DFT results

With HSE06 hybrid DFT, we obtain for N incorporated on the O sublattice in Cu2InGaO4 (#164) (crystallographic site 2d, x/a = 1/3, y/b = 2/3, z/c = 0.42) (remark: further charges may be stable) an acceptor level (0/-) above E_v of 0.55 eV and an acceptor level (0/-) below E_c of 1.31 eV.
Calculations on the (010) face of K2H7P3O9 (#2) (outermost layer H, subsurface KH, from the bulk band edges) with HSE06 hybrid DFT yield an ionisation energy of 7.40 eV.
Calculations on the (100) face of FeMo3S4 (#2) (outermost layer Fe, subsurface S, from the bulk band edges) with r2SCAN meta-GGA yield a CBM depth below vacuum of 4.48 eV.
With r2SCAN+rVV10, we obtain for the (10-17) surface of LaAgTeS (R-3m) (ending in Ag over La) a lowest empty surface level below the bottom of the conduction band of 0.11 eV and a scalar surface stress ½ Tr f (positive if tensile) of 0.5 N/m.
With r2SCAN with HSE06 band edges, we obtain for Li at an interstitial site in HfS2 (#227) (in the growth limit that most favours this defect) (remark: Its formation energy is below zero at every Fermi level, so either the crystal takes up this defect in bulk, or a competing phase that would limit it isn't listed) a formation energy (E_F = E_g/2) of -1.17 eV.
Calculations on a dilute Ru solute in hexagonal Mn3Sn (P63/mmc) with r2SCAN meta-GGA (remark: it replaces Mn; with a chemical potential of 0.0 eV for the replaced atom) yield a solution enthalpy referenced to the pure solute element of -0.48 eV.
Calculations on the (110) face of Zr5Ge4 (#92) (outermost layer half a plane of Zr, subsurface 2 Ge) with r2SCAN meta-GGA yield a scalar surface stress ½ Tr f (positive if tensile) of 1.6 N/m.
With r2SCAN with HSE06 band edges, we obtain for Cl on O's site in Ca2Pt3O8 (R-3m) (site 6c at 0 0 0.1) (remark: further charges may be stable) a ZPL energy for hole capture by the -1 charge state of 1.78 eV, an E_rel (h⁺ capture at q = -1) of 0.77 eV, an average vibrational quantum for hole capture by a center of charge -1 of 19 meV, a lower bound to the Huang-Rhys S factor for hole capture at a centre in charge state -1 of 39.8, a ΔE_b (classical, nonradiative hole capture, q = -1) of 0.33 eV and a photoluminescence peak energy for radiative recombination of a valence-band hole with the defect in charge state -1 of 1.01 eV.
With r2SCAN+rVV10, we obtain for the (10-17) face of SrCaSeS (#160) (outermost layer half a plane of Ca, subsurface Se, from the bulk band edges) a CBM depth below vacuum of 2.11 eV.
Calculations on the (001) face of Mn5B6 (#65) (outermost layer Mn2B4, subsurface Mn3B2 and, on the other side, outermost layer Mn3B2, subsurface Mn2B4) with r2SCAN meta-GGA yield an average surface energy of 3.08 J m⁻² and a mean tensile surface stress averaged over in-plane directions of 0.1 N/m.
Calculations on a disordered solid solution of Sb1.5Bi0.5MgO6 (#136) with r2SCAN meta-GGA yield an energy of mixing of 5.8 meV atom⁻¹, an interaction parameter Ω of 0.139 eV per shared site, a volumetric mass density of 6.49 g cm⁻³ and a relative excess volume V^E/V_Vegard of 0.0 %.
Calculations on BaLaMn2O6 (P4/mmm) with r2SCAN meta-GGA yield an average volume per atom of 11.9 Å^3/atom.
With r2SCAN meta-GGA, we obtain for the (10-10) face of hexacelsian (BaAl2Si2O8) (#147) (outermost layer half a plane of BaO2, subsurface AlSiO) an occupied surface-state energy referenced to the valence band top of 1.79 eV and a scalar surface stress ½ Tr f (positive if tensile) of 1.4 N/m.
With HSE06 hybrid DFT, we obtain for a disordered solid solution of ScTa0.5Nb0.5O4 (#13) a conduction band edge near k = (0.33, 0, 0.37) relative to the VBM of 5.44 eV, a conduction band edge near k = (0.44, 0, 0.47) relative to the VBM of 5.46 eV, a conduction band edge near k = (0, 0.5, 0.33) relative to the VBM of 5.50 eV, a conduction band edge near k = (0.49, 0.5, 0.25) relative to the VBM of 5.50 eV, a conduction band edge near k = (0.07, 0, −0.35) relative to the VBM of 5.60 eV and a conduction band edge near k = (0.37, 0, 0.05) relative to the VBM of 5.60 eV.
Calculations on the (11-2) face of Ba2Cd(BO3)2 (#12) (outermost layer O, subsurface O and Ba, from the bulk band edges) with r2SCAN meta-GGA yield an ionisation energy of 5.10 eV.
Calculations on the (110) face of LiNO3·3H2O (#63) (outermost layer half a plane of Li, subsurface 2 O) with r2SCAN+rVV10 yield a scalar surface stress ½ Tr f (positive if tensile) of -0.2 N/m.
Calculations on F incorporated on the O sublattice in Au(SeO3)Cl (#2) (2i site at (0.34, 0.65, 0.05)) with HSE06 hybrid DFT yield a donor level (+/0) above E_v of 1.66 eV, a donor level (+/0) below E_c of 1.09 eV, an acceptor level (0/-) above E_v of 2.71 eV and an acceptor level (0/-) below E_c of 0.04 eV.
With r2SCAN meta-GGA, we obtain for a neutral S monovacancy in CuAlSeS (#24) (S-rich chemical potentials) an E_form of 3.65 eV.
Calculations on an isolated Ga impurity in tetragonal Fe2B with r2SCAN meta-GGA (remark: it replaces Fe) yield a dissolution energy at saturation of 0.87 eV and a volume change ΔV of 1.9 Å³ per solute atom.
With r2SCAN with HSE06 band edges, we obtain for a Be monovacancy in Cd4BeS5 (#82) (remark: further charges may be stable) a transition level (4+/2+) above E_v of 0.03 eV, a transition level (4+/2+) below E_c of 2.57 eV, a transition level (2+/0) above E_v of 0.74 eV, a transition level (2+/0) below E_c of 1.86 eV, a double acceptor level (-/2-) above E_v of 1.28 eV and a double acceptor level (-/2-) below E_c of 1.32 eV.
With r2SCAN with HSE06 band edges, we obtain for F incorporated on the S sublattice in Ba2LaAg5S6 (#12) (4i site at (0.41, 0, 0.26)) a zero-phonon line energy E_ZPL for capture of an electron by the defect with charge 0 of 1.18 eV, a Franck–Condon relaxation energy on electron trapping by the 0 charge state of 0.45 eV, an avg. phonon energy (e⁻ capture at q = 0) of 21 meV, a lower-bound estimate of the Huang–Rhys parameter S for electron trapping in charge state 0 of 21.5, a classical electron capture barrier for charge state 0 of 0.29 eV and a photoluminescence peak energy for radiative recombination of a conduction-band electron with the defect in charge state 0 of 0.73 eV.
Calculations on Hf incorporated on the Si sublattice in zinc blende GeSi (in the growth limit that most favours this defect) with r2SCAN with HSE06 band edges yield a defect formation energy of the +1 charge state for E_F at the valence band edge of 4.03 eV, a defect formation energy of the 0 charge state for E_F at the valence band edge of 4.18 eV, a defect formation energy of the -1 charge state for E_F at the valence band edge of 5.09 eV, a defect formation energy of the -2 charge state for E_F at the valence band edge of 6.61 eV and a defect formation energy of the -3 charge state for E_F at the valence band edge of 7.96 eV.
With r2SCAN with HSE06 band edges, we obtain for interstitial Cl in hexagonal La2O3 (P-3m1) a transition level (2+/0) above E_v of 1.64 eV, a transition level (2+/0) below E_c of 3.65 eV, an acceptor level (0/-) above E_v of 2.14 eV and an acceptor level (0/-) below E_c of 3.15 eV.
Calculations on the (20-1) surface of Na2CN2 (C2/m) (ending in N over Na) with r2SCAN meta-GGA yield a lowest empty surface level below the bottom of the conduction band of 0.29 eV and a scalar surface stress ½ Tr f (positive if tensile) of 0.4 N/m.
With r2SCAN meta-GGA, we obtain for a dilute Ga solute in Pd (Fm-3m) (remark: it replaces Pd) a solution enthalpy referenced to the pure solute element of -1.98 eV, a dissolution energy at saturation of 0.13 eV and a volume change ΔV of -1.8 Å³ per solute atom.
With HSE06 hybrid DFT, we obtain for a pair made of Ge incorporated on the Al sublattice and O incorporated on the N sublattice in AlN a metastable double acceptor level (-/2-) above E_v of 5.22 eV and a metastable double acceptor level (-/2-) below E_c of 0.37 eV.
With r2SCAN with HSE06 band edges, we obtain for Li at an interstitial site in wurtzite-derived Mg2PN3 (in the growth limit that most favours this defect) (remark: further charges may be stable) a defect formation energy of the +1 charge state for E_F at the valence band edge of -0.54 eV and a defect formation energy of the -1 charge state for E_F at the valence band edge of 8.82 eV.
With DD-RSH-CAM, we obtain for Sb incorporated on the Se sublattice in HfSe3 (#11) (atomic position 2e: 0.61, 0.25, 0.83) an acceptor level (0/-) above E_v of 0.72 eV and an acceptor level (0/-) below E_c of 0.30 eV.
With PBE0, we obtain for a pair made of La incorporated on the Hf sublattice and La incorporated on the Hf sublattice in HfZrO4 (#7) (ordered alloy structure) (remark: the host may rearrange around La_Hf–La_Hf(0); La_Hf–La_Hf(-2) can rearrange into a lower defect; La_Hf–La_Hf can rearrange into a lower defect) a transition level (0/2-) above E_v of 1.51 eV.
Calculations on an O self-interstitial in monoclinic GaAlO3 (#12) with r2SCAN with HSE06 band edges yield a donor level (+/0) above E_v of 1.27 eV, a donor level (+/0) below E_c of 3.87 eV, a transition level (0/2-) above E_v of 3.30 eV and a transition level (0/2-) below E_c of 1.83 eV.
With r2SCAN meta-GGA, we obtain for the (10-11) face of Chevrel phase InMo6S8 (outermost layer S, subsurface MoS) an E_vac − E_F of 5.32 eV.
With HSE06 hybrid DFT, we obtain for the (111) face of spinel Ni2GeO4 (outermost layer half a plane of Ni, subsurface 4 O, from the bulk band edges) a CBM depth below vacuum of 1.54 eV.